First-principles data

TASK on r2SCAN geometries run on I:CdSe in the wurtzite (P6₃mc) structure at [I] = 2.4×10²⁰ cm⁻³, i.e. 1.39% of the Se sites, periodic array of neutral dopants, at the undoped r2SCAN+rVV10 lattice, no spin-orbit coupling (remark: the same calculation in HSE06 missed its lab check) finished: calculated change in Eg on adding as many electrons to the undoped host in jellium = -0.020 eV, absorption-edge upshift ΔE (undoped host + jellium, same electron concentration n) = 0.759 eV, electron optical effective mass (undoped host, same electron concentration, jellium background) = 0.274 m0, unscreened free-carrier plasma energy of the undoped crystal with as many electrons and a uniform neutralising background = 1.11 eV
LAK on r2SCAN geometries run on ZnSe (F-43m) with Li on 3.12% of the Zn sites (6.9×10²⁰ cm⁻³), periodic array of neutral dopants, at the undoped r2SCAN lattice, no spin-orbit coupling (remark: the same calculation in HSE06 missed its lab check) finished: calculated bandgap shift of the undoped host with the same number of holes and a uniform compensating background = 0.013 eV, absorption-edge blueshift for the pristine host with as many holes and a uniform compensating background = 0.282 eV, optical effective mass for the same hole doping modelled by a uniform neutralising background instead of dopants = 0.721 m0, unscreened plasma frequency ħω_p (undoped host, same hole density, compensating jellium) = 1.15 eV
LAK on r2SCAN geometries run on GaSb (F-43m) with Hg on 3.12% of the Ga sites (5.5×10²⁰ cm⁻³), periodic array of neutral dopants, at the undoped r2SCAN+rVV10 lattice, no spin-orbit coupling (remark: the same calculation in HSE06 missed its lab check) finished: calculated bandgap shift of the undoped host with the same number of holes and a uniform compensating background = -0.005 eV, absorption-edge blueshift for the pristine host with as many holes and a uniform compensating background = 0.466 eV, optical effective mass for the same hole doping modelled by a uniform neutralising background instead of dopants = 0.326 m0, unscreened plasma frequency ħω_p (undoped host, same hole density, compensating jellium) = 1.52 eV
LAK on r2SCAN geometries run on Zn-doped GaSb (F-43m, 5.5×10²⁰ cm⁻³, 3.12% of Ga sites substituted), periodic array of neutral dopants, at the undoped r2SCAN+rVV10 lattice, no spin-orbit coupling (remark: the same calculation in HSE06 missed its lab check) finished: calculated bandgap shift of the undoped host with the same number of holes and a uniform compensating background = -0.005 eV, absorption-edge blueshift for the pristine host with as many holes and a uniform compensating background = 0.466 eV, optical effective mass for the same hole doping modelled by a uniform neutralising background instead of dopants = 0.326 m0, unscreened plasma frequency ħω_p (undoped host, same hole density, compensating jellium) = 1.52 eV